Simulation summary

| formula | space group | system | functional | result |
|---|---|---|---|---|
| SrLaNiO₄ | Cmcm | Y substitutional on La, 1 in 4 | r2SCAN meta-GGA | near-Fermi-level density of states (DOS, window half-width ≈ 0.4 eV) 0.115 states/eV per atom; DOS spin polarization near EF 80.67 %; net spin magnetization integrated over the cell 3.998 μ_B; maximum spin magnetic moment on a single atom 1.173 μ_B |
| CaY₂ZrAs₄ | P2/m | - | r2SCAN+D3(BJ)-ATM | near-Fermi-level density of states (DOS, window half-width ≈ 0.4 eV) 0.138 states/eV per atom |
| pyrite-type iridium oxide | - | - | HISS+SOC | near-Fermi-level density of states (DOS, window half-width ≈ 0.4 eV) 0.421 states/eV per atom |
| CGe3 | Pmmn | - | r2SCAN meta-GGA | near-Fermi-level density of states (DOS, window half-width ≈ 0.4 eV) 0.050 states/eV per atom |
| Y4Bi3 | I-43d | Sn substituting for Bi, 1 in 12 | DFT (PBEsol) | near-Fermi-level density of states (DOS, window half-width ≈ 0.4 eV) 0.918 states/eV per atom |
| Sc3Ir2Co | P-3m1 | Zr substituting for Sc (next to 1 Co and 7 Ir), 16.7% Zr | HSEsol | near-Fermi-level density of states (DOS, window half-width ≈ 0.4 eV) 0.248 states/eV per atom; net spin magnetization integrated over the cell 1.553 μ_B; maximum spin magnetic moment on a single atom 1.647 μ_B |
| Hf3Te | I-4 | - | MS1 | near-Fermi-level density of states (DOS, window half-width ≈ 0.4 eV) 0.661 states/eV per atom |
| Sr₂MgAu₄Ge₃ | C222 | Ga substitutional on Ge (4-fold site), 1 in 9 | HSE12s | near-Fermi-level density of states (DOS, window half-width ≈ 0.4 eV) 0.373 states/eV per atom |
| dicalcium cuprate | Immm | H substitutional on O (next to 1 Cu), 3.7% H | HSE06 hybrid DFT | near-Fermi-level density of states (DOS, window half-width ≈ 0.4 eV) 0.096 states/eV per atom |
| Pd₅Cu₂Sb | Fmmm | neutral antisite Sb on the Pd sublattice (site 2 of 3), 32-atom cell | OFR2 | near-Fermi-level density of states (DOS, window half-width ≈ 0.4 eV) 0.484 states/eV per atom |
| VPt2Se4Te2 | C2/m | I substituting for Te, 1 in 6 | vdW-DF2 | near-Fermi-level density of states (DOS, window half-width ≈ 0.4 eV) 0.509 states/eV per atom; DOS spin polarization near EF 51.47 %; net spin magnetization integrated over the cell 5.179 μ_B; maximum spin magnetic moment on a single atom 1.698 μ_B |
| Ba₂Rh₅Ge₄ | Fmmm | - | HSE12s | near-Fermi-level density of states (DOS, window half-width ≈ 0.4 eV) 0.350 states/eV per atom |
| Ba₂Al₇Ge | P4̄m2 | - | HISS | near-Fermi-level density of states (DOS, window half-width ≈ 0.4 eV) 0.213 states/eV per atom |
| ZrNi₄In | F4̄3m | Sn substitutional on In, 25% Sn | HSE06 hybrid DFT | near-Fermi-level density of states (DOS, window half-width ≈ 0.4 eV) 0.592 states/eV per atom |
| Ag8As | I4/mmm | Au substituting for Ag (next to 10 Ag and 2 As), 1 in 24 | r2SCAN+SOC | near-Fermi-level density of states (DOS, window half-width ≈ 0.4 eV) 0.291 states/eV per atom |
| MgZr₆N | P1̄ | - | HSE03+SOC | near-Fermi-level density of states (DOS, window half-width ≈ 0.4 eV) 0.745 states/eV per atom |